Computed values

r²SCAN predicts that a near-interface Ga dangling bond with three N back-bonds at SiO2/GaN(1-100) (0.7 Å into the GaN from interface 2, total charge 0, reaction: Ga• + HF → Ga-F + H) (remark: one path at one site in one model; an end point may not be fully relaxed; not checked against measurements) has a ΔE_IS vs. DB⁰ + HF(g) of -0.10 eV, an energy of the final state with respect to the neutral dangling bond plus free HF of 0.68 eV and a ΔE_rxn (separated reactants → separated products) of 0.69 eV.
r²SCAN predicts that interstitial In in amorphous Ta3N5 (charge state +1, E_F at midgap, averaged over the lowest-energy site of each cell) (remark: not checked against measurements; a learned potential made the glass; charge or spin leaves the guest in some cells) has a solution energy relative to bulk In of -0.42 eV and a solution energy with a gas-phase In atom as reference of -2.81 eV.
HSE06 predicts that the Ti_Hf–Mg_Hf center in m-HfO2 (spin-polarized, total moment 1 μB at charge state -1 and 0 μB at charge state -2) (remark: one charge is never the lowest (negative U); the host also self-traps holes; such energies were too low in their lab check) has a vertical hole photoionization energy of the defect in charge state -1 of 2.45 eV.
r²SCAN predicts that interstitial Zr in amorphous TiSi (starting positions at the largest voids, after relaxation, mean over sites) (remark: this method missed its lab check; a learned potential made the glass; single hops understate the barrier to diffusion) has a single-hop diffusion barrier, easiest hop of 2.54 eV and a saddle-point solution energy of the lowest-barrier hop vs. bulk Zr of 2.00 eV.
r2SCAN on HSE06 geometries gives Co on Zr's site in monoclinic ZrO2 [P21/c] (charge +2, spin 5/2, about C1 symmetry, nucleus: O with 3 Zr at 2.15 to 2.23 Å, 2.93 Å from the atom with the most spin) (remark: a lower, rearranged state exists; the ground state is unsure; in a test radical the isotropic part was over 25% off the all-electron value) an isotropic ¹⁷O hyperfine constant A_iso of -17.8 MHz and an anisotropic part b of the ¹⁷O hyperfine interaction (A∥ = a_iso + 2b) of -22.1 MHz.
r2SCAN with semicore states predicts that an O atom (bonded to 3 In at 2.13 to 2.15 Å) in amorphous oxide with a metal composition of In:Ga:Zn = 10:1:1 (quenched sample no. 5, free of defects) (remark: such values missed their lab check; a learned potential made the glass) has a ¹⁷O C_Q of 4.66 MHz.
r²SCAN gives Sn migration by the interstitial mechanism in ZrSi2 [Cmcm] (axes c < a < b) a net atomic charge of Sn from Bader analysis, lowest-energy state of -0.30 e, a m_Sn, lowest-energy state of 0 μ_B, a relaxation volume Ω_rel of the lowest-energy state of 24.4 Å^3, a closest Sn-Si contact in the lowest-energy structure of 2.65 angstrom and a closest Sn-Zr contact in the lowest-energy structure of 2.88 angstrom.
HSE06 gives a Si atom (bonded to 2 O at 1.62 to 1.74 Å and 2 C at 1.86 to 1.88 Å; 1.9 Å from the defect's centre; 0.7 Å into the 4H-SiC from the interface) at a C vacancy (charge 0; 0.8 Å into the 4H-SiC from the interface) in a stack of SiO2 on (11-20)-oriented SiC (4H polytype) (remark: one small model of the interface; atoms move off their sites) a q_IAO(Si) in the ground state of 1.45 e.
r²SCAN predicts that a Ga atom (bonded to 5 O; 3.78 Å from the defect) at an O vacancy with one H 2.2 Å away (charge -1; as H on metal; the missing O was bonded to 2 Ga and 1 Zn; the metals nearest to the vacant site are Ga at 1.6 Å, Ga at 1.7 Å, Zn at 2.4 Å, Ga at 3.0 Å and Ga at 3.1 Å) in amorphous Ga-Zn oxide (Ga:Zn = 5:1) (remark: not checked against measurements; a learned potential made the glass; metals trap two of the electrons; without the cell's charged background, about 0.2 eV higher per unit of positive charge; with the core hole its sign may differ) has an initial-state contribution to the Ga 1s binding energy shift from the average over Ga atoms in the defect-free film of 0.15 eV and an initial-state chemical shift of the Ga 1s XPS binding energy from the same atom's defect-free value of -0.02 eV.
transition-state theory on r2SCAN+rVV10 gives an individual Mg atom on an uncovered TaC(100) substrate (remark: this method missed its lab check on barriers) a single-path hopping rate in the most favourable direction at 25 °C of 5.9e+07 s⁻¹, a single-path hopping rate in the most favourable direction at 100 °C of 4.9e+08 s⁻¹, a single-path hopping rate in the most favourable direction at 250 °C of 5.5e+09 s⁻¹ and a single-path hopping rate in the most favourable direction at 400 °C of 2.1e+10 s⁻¹.
r²SCAN gives a primary knock-on tellurium atom in Sb2Te3 (tetradymite, 140-atom cell, T = 0 K, lattice relaxed with r2SCAN+rVV10, knock-on atom with 3 Sb neighbours, launched along [0.93 -1 0.07 -0.01], 36° from pointing straight at a bonded neighbour, 1.8 Å miss distance from the Sb atom 2.4 Å ahead, one MD trajectory, recoil energy 8.29 eV) (remark: not checked against measurements) an excess potential energy ΔE_pot over the pristine lattice at the trajectory's highest-energy snapshot of 6.47 eV.
LAK on r2SCAN geometries predicts that an O atom (bonded to 4 Zn; 3.55 Å from the defect) at interstitial H (charge -1; as a hydroxyl; nearest metals Zn at 2.4 Å, Zn at 2.4 Å, Zn at 2.4 Å, Ga at 2.6 Å and In at 2.7 Å) in amorphous In-Ga-Zn oxide (In:Ga:Zn = 5:1:6) (remark: such values missed their lab check; a learned potential made the glass; it may ionize in a larger cell; metals trap two of the electrons, and in HSE06 such forms are almost never as stable as charge +1; includes a lasting rearrangement of the glass) has a ¹⁷O C_Q of 0.42 MHz.
LAK on r2SCAN geometries gives an O atom (bonded to 1 In and 2 Ga; 2.75 Å from the defect) at interstitial H (charge -1; as a hydroxyl; nearest metals Ga at 2.4 Å, In at 2.6 Å, Ga at 2.7 Å, Ga at 2.8 Å and Ga at 3.1 Å) in amorphous In-Ga-O with In:Ga = 1:2 (remark: such values missed their lab check; a learned potential made the glass; metals trap two of the electrons, and in HSE06 such forms are almost never as stable as charge +1; includes a lasting rearrangement of the glass) a ¹⁷O C_Q of 4.86 MHz.
harmonic transition-state theory on RPBE//rev-vdW-DF2 gives *CH3C(CH2)OH → *CH3C(CH)OH + *H on NiAl(100) (Al-terminated) (remark: further bonds break past the saddle) a log₁₀ of the forward rate constant k_f (s⁻¹) at 200 °C of -2.0, a log₁₀ of the forward rate constant k_f (s⁻¹) at 300 °C of 0.6, a log₁₀ of the forward rate constant k_f (s⁻¹) at 400 °C of 2.5, a log10 of the backward rate constant in site⁻¹ s⁻¹ at 300 °C and unit coverages of 1.1 and a common logarithm of the reaction probability per molecule striking the surface from the gas at 300 °C of -6.2.
LDA gives polar orthorhombic (Pca21) ZrO2 with Ca on 3.12% of the cation sites, compensating vacancies on 1.56% of the O sites and uncompensated vacancies on 3.12% of the O sites (stress-free, one quasi-random Zr31CaO61 cell, uniform polarization reversal through the tetragonal structure) (remark: not checked against measurements) an energy barrier to polarisation reversal, ΔE_b of 31.8 meV per formula unit, a total energy change on polarization reversal with the dopant configuration frozen of 20.4 meV per formula unit and a c-axis spontaneous polarization, half the polarization change on switching of 50.1 μC cm⁻².
binary-encounter-Bethe (BEB) theory on G0W0 levels//ωB97X-D3(BJ) gives gaseous Ga(OEt)3 (name: triethoxogallium) (remark: this method missed its lab check) a maximum total ionisation cross section by electron impact of 25.6 Å².
HSE06-D3(BJ)//r2SCAN+rVV10 with a ωB97M-V cluster correction predicts that the etch step (*O)2Si(CH3)2 + HF(g) + H2O(g) → (*O)2SiF(CH3) + CH4(g) + H2O(g) (HF replacing CH3, with H2O as the proton's relay) on amorphous SiO2 surface bearing 4.1 Si-CH3 groups per square nanometer (reacting Si: initial d(Si-O) = 1.64, 1.65 Å, d(Si-C) = 1.84, 1.85 Å, 1.85 Å bond broken, 1.45 nm² supercell) (remark: r2SCAN+rVV10 missed its lab check on barriers; may include the release of crowding strain; one patch of a glass that a learned potential made; one site of one small amorphous model) has an E_a (from the adsorbed state) of 2.32 eV.
r²SCAN predicts that Fe_Ge at the 90° Shockley partial in Ge [Fd-3m] (Burgers vector 1/6⟨112⟩, line along ⟨110⟩, glide plane (111), core structure: glide set, with the double-period reconstruction, one defect per 16.1 Å of line) (remark: this method missed its lab check in Si) has a binding energy to the dislocation in charge state -1 (positive = attractive) of 0.71 eV.
collision-limit rate theory on CCSD(T)//ωB97X-D3(BJ) predicts that the gas-phase reaction Al(NH2)2Cl + NH3 → Al(NH2)3 + HCl (remark: the same calculation in ωB97M-V missed its lab check on rates; no saddle was found, and the real rate may be far lower) has a log10 of the upper-bound bimolecular rate constant in cm³/(molecule·s) at 100 °C (high-pressure limit) of -20.6, a log10 of the upper-bound bimolecular rate constant in cm³/(molecule·s) at 200 °C (high-pressure limit) of -18.2, a log10 of the upper-bound bimolecular rate constant in cm³/(molecule·s) at 300 °C (high-pressure limit) of -16.6 and a log10 of the upper-bound bimolecular rate constant in cm³/(molecule·s) at 400 °C (high-pressure limit) of -15.5.
DD-PBE0 on HSE06 geometries gives the N_O–Hf_Y center in cubic Y2O3 (charge +1, spin 1/2, on the Y site with 6 O at a mean 2.28 Å, about C1 symmetry, nucleus: O with 1 Hf at 2.11 Å and 3 Y at 2.36 to 2.38 Å, 2.77 Å from the atom with the most spin) an isotropic ¹⁷O hyperfine constant A_iso of -18.1 MHz, an anisotropic part b of the ¹⁷O hyperfine interaction (A∥ = a_iso + 2b) of -8.14 MHz, an e²qQ/h for ¹⁷O of 1.09 MHz and a Voronoi spin population of the atom of 0.046 electrons.
HSE06 predicts that an adatom of Ti on free-standing monolayer WS2 (2H) under 2% biaxial compression (remark: the same atoms are lower as another defect; such sites, shapes and spins missed their lab check) has a vertical height of Ti above the outermost atomic layer of the monolayer, charge state +1 of 1.72 angstrom, a Q_B(Ti) at q = +1 of 1.07 e, a total spin moment, charge state 0 of 4 μ_B, a d(Ti–S) to the nearest neighbour at q = 0 of 2.52 angstrom, a vertical height of Ti above the outermost atomic layer of the monolayer, charge state 0 of 1.79 angstrom and a Q_B(Ti) at q = 0 of 0.83 e.
TASK on r2SCAN geometries predicts that Zn-site-doped InGaZnO4 (R3m, W/(W + Zn) = 4 at.%, N_W = 4.9×10²⁰ cm⁻³) (Ga and Zn on distinct layers, neutral supercell dopants, host r2SCAN lattice constants, 3m site symmetry, SOC neglected) (remark: not checked against measurements) has an E_F relative to the CB edge (undoped host, rigid bands, equal number of added electrons) of 1.051 eV and a rigid-band DOS at E_F of the host at the same n-type carrier concentration of 1.7e+21 per eV per cm³.
HSE06 gives the Y_Hf–Al_Si center in hafnon (HfSiO4) (charge -1, spin 1/2, about Cs symmetry, nucleus: O with 1 Al at 1.79 Å, 1 Hf at 2.26 Å and 1 Y at 2.28 Å, with the most spin) an isotropic ¹⁷O hyperfine constant A_iso of -43.6 MHz, an anisotropic part b of the ¹⁷O hyperfine interaction (A∥ = a_iso + 2b) of -127 MHz, an e²qQ/h for ¹⁷O of -15.2 MHz, an asymmetry parameter of the electric-field-gradient (EFG) tensor of 0.08, a Voronoi spin population of the atom of 0.862 electrons and a site-projected net spin of s character (PAW sphere) of 0.012 electrons.
HISS gives the point defect N_i in ZrHfO4 [Pc] (total magnetization (μB): 0 for q = +3, 1 for q = +2, metastable minimum for q = +2) (remark: such values missed their lab check) a vertical optical emission energy, conduction band to defect, charge +3 before capture of 0.27 eV.
r2SCAN on HSE06 geometries predicts that As on Ga's site next to O on As's site in zinc-blende GaAs [F-43m] (charge 0, spin 1/2, about C3v symmetry) (remark: this charge is never the stable one; the cell is far too small for this state) has a sum of As atomic spin populations of 0.47 electrons, a sum of Ga atomic spin populations of 0.50 electrons and a sum of O atomic spin populations of 0.04 electrons.
transition-state theory with Eckart tunneling on r2SCAN-D4//ωB97X-D3(BJ) predicts that the gas-phase insertion AlCl3 + GeH2 → Al(GeH2Cl)Cl2 (remark: the same calculation in ωB97M-V missed its lab check on rates; in ωB97M-V at 300 °C it's limited by collisions, so only an upper bound; overstated, as the saddle lies below the reactants; may be far slower at low pressure) has a decadic logarithm of the reaction rate constant in cm³ per molecule per second at 100 °C in the high-pressure limit of -9.5, a decadic logarithm of the reaction rate constant in cm³ per molecule per second at 200 °C in the high-pressure limit of -9.4, a decadic logarithm of the reaction rate constant in cm³ per molecule per second at 300 °C in the high-pressure limit of -9.4 and a decadic logarithm of the reaction rate constant in cm³ per molecule per second at 400 °C in the high-pressure limit of -9.4.
TASK on r2SCAN geometries predicts that InAlP2 (space group P-4m2) in which Be replaces 6.25% of the Al atoms (6.8×10²⁰ cm⁻³) (long-range-ordered alloy, regularly spaced neutral dopants, constrained to the pristine r2SCAN cell, no SO coupling) (remark: not checked against measurements) has a separation above the conduction band edge of the valley at 0.21 of the way from Γ to Z, undoped host of 0.108 eV, a change on doping of the conduction-band valley energy at 0.21 from Γ to Z relative to E_C of -0.015 eV, an E_C,R − E_CBM (undoped host) of 0.103 eV and a Δ energy of the R conduction valley above the CBM, doped vs. undoped of -0.039 eV.
RPBE + transition-state theory with a kT/h prefactor predicts that a near-interface V_O at Si(001)/SiO2, interface model 3 (5.7 Å into the amorphous SiO2 from interface 1, total charge 0, reaction: Si-Si + H2O → Si-OH + H-Si) (remark: one path at one site in one model; not checked against measurements) has a log10(k_f/s⁻¹) with zero-point energy correction at 125 °C of -10.5, a log10(k_f/s⁻¹) with zero-point energy correction at 400 °C of -0.7, a log10 of the reverse-reaction rate per second with zero-point vibrational energy correction, 125 °C of -23.6 and a log10 of the reverse-reaction rate per second with zero-point vibrational energy correction, 400 °C of -8.5.
r²SCAN predicts that BAs (F-43m) with Be on 6.25% of the B sites (2.3×10²¹ cm⁻³) (periodic array of neutral dopants, at the undoped r2SCAN lattice, no spin-orbit coupling) (remark: the same calculation in HSE06 missed its lab check) has a computed shift in bandgap energy from the undoped to the doped crystal (host-like band edges) of -0.065 eV.
r2SCAN+rVV10//rev-vdW-DF2 predicts that the surface reaction Rh(cyclo[CCH2CH2CHCHCH2CH2CH])_ads → Rh_ads + cyclo[CCH2CH2CHCHCH2CH2CH]_ads on Rh(100) (remark: the same calculation in rev-vdW-DF2 missed its lab check) has an activation energy from the adsorbed reactant of 1.14 eV.
harmonic transition-state theory on optB88-vdW//rev-vdW-DF2 gives the reaction Ru(CH3)Cp(CO)2* → Ru(CH2)Cp(CO)2* + H* on Ru(0001) precovered with 10.1 O per nm² (lateral cell area: 1.59 nm²) (remark: the same calculation in rev-vdW-DF2 missed its lab check on clean surfaces' barriers; may be too fast, as any rise to the separated fragments isn't counted) a log₁₀ of the forward rate constant k_f (s⁻¹) at 200 °C of 1.9, a log₁₀ of the forward rate constant k_f (s⁻¹) at 300 °C of 4.2 and a log₁₀ of the forward rate constant k_f (s⁻¹) at 400 °C of 5.8.
HSE06 on r2SCAN geometries gives an H atom (neighbours Ga at 1.63 Å (which has 4 O), Zn at 1.77 Å (3 O); nearest O at 2.75 and 2.84 Å; H at 2.15 Å) at an O vacancy holding two H (charge 0; as two H on metals; the missing O was bonded to 2 Ga and 1 Zn; nearest metals Zn at 1.7 Å, Ga at 2.3 Å, Ga at 2.3 Å, Zn at 3.4 Å and Ga at 3.4 Å) in amorphous Ga-Zn-O with Ga:Zn = 1:2 (remark: such values missed their lab check, which had only other elements; a learned potential made the glass) a NQCC C_Q for ²H of 0.087 MHz and an EFG tensor asymmetry of 0.14.